Computed values

hexagonal BaNbS₃ (P6₃/mmc), Bi atom occupying a Nb lattice site, 1 in 6 / DFT (LDA) (remark: doubtful: it includes the strain energy of another functional's geometry) / substitution energy: 3.19 eV
Mn3Sn (P63/mmc), (0001) surface, 6.4 Å film / PET-OMat-S (machine-learned potential) / surface energy γ: 1.39 J/m2
FeB-type LaSi (Pnma), (010) surface, 7.9 Å film / vdW-DF-cx / E_vac − E_F: 3.04 eV
monoclinic Cd₂HfSiO₆ (Cm) / revPBE / hole effective mass (harmonic mean over directions): 2.157 m_0
collapsed tetragonal CaFe2As2 (I4/mmm), (101) surface, 3.7 Å film / DFT-PBE (remark: doubtful) / E_vac − E_CBM: 4.37 eV
monoclinic TaW₂Mo₂ (C2/m) / DFT-r2SCAN / lattice parameter a: 13.15 Å / lattice parameter b: 4.493 Å / lattice constant c: 2.771 Å / ρ: 15.18 g/cc / mean NN distance: 2.734 Å / β angle of the conventional unit cell: 98.20 degrees
ZrWN2 (P-6m2) / r2SCAN+rVV10 / calculated band gap: 0.00 eV
In2AlAs2Sb (P3m1) / MS2 / hole effective mass (harmonic mean over directions): 0.078 m_0
trigonal ZrTaSnSe₆ (P3m1), neutral native Se interstitial, 36-atom cell / r2SCAN+D3(BJ) / largest displacement magnitude among host-lattice atoms: 1.182 Å
monoclinic Co₃Ni₂Si₁₀(001) slab (C2/m), 8.0 Å film / DFT-PBEsol / surface energy γ: 2.06 J/m2
rhombohedral CsBiF₆ (R3̄) / HSE06@PBE / calculated band gap: 5.41 eV
Zr4Co4BiSb3 (P-43m) / DFT-PBE / atomic volume: 19.2 Å³/atom